First-principles data

PBEsol on HSE06 geometries gives a Cr$_{i}$-Au$_{Si}$ pair in silicon (charge 0, spin 3/2, about C3v symmetry, nucleus: Au with 4 Si at 2.32 to 2.50 Å and 1 Cr at 2.61 Å, part of the defect, 2.61 Å from the atom with the most spin) (remark: transition-metal guests' couplings missed their lab check; may be spin-contaminated; sensitive to the k-mesh; the orbital term is left out, and may be large) a ¹⁹⁷Au isotropic hyperfine coupling constant of 25.3 MHz and an axial hyperfine constant b of the ¹⁹⁷Au nucleus (where A∥ = a + 2b) of 1.77 MHz.
HSE06 hybrid DFT predicts that a Si-site vacancy near SiO$_{2}$ on Si(001), model #3 (3.4 Å from interface 1 into the Si, bonded to 4 Si atoms) (remark: one site in one model) has a net spin magnetic moment in charge state 0 of 0.00 μ_B and a shortest Si···Si separation across the vacancy, charge state 0 of 2.79 angstrom.
r2SCAN meta-GGA predicts that Ru substituting for Mo at the tetragonal MoSi$_{2}$(110)/Ti-terminated TiN(111) coincidence interface (1 solute per 0.71 nm², 4:9 surface unit cell match, twist angle 0.1°, TiN strain 0.9% and 0.6%) (remark: not checked against measurements; an idealized interface, with no sites tried inside the TiN; the conductor would break within itself first) has an E$_{seg}$ at the TiN fracture surface vs. a bulk MoSi$_{2}$ substitutional site (negative = bound) of 1.38 eV.
r2SCAN-D4/SMD//B3LYP-D4 with 12 explicit outer waters predicts that the aqueous equilibrium [TiO(H3SiO4)2(H2O)2] + H2O ⇌ [Ti(H3SiO4)2(OH)3(H2O)]⁻ + H⁺ (ligand, in any protonation state: silicate) (remark: the same calculation in ωB97M-V/SMD missed its lab check; the method's mean absolute error on like measurements is 2.6 log units) has an acidity constant pK_a at 25 °C of 7.3.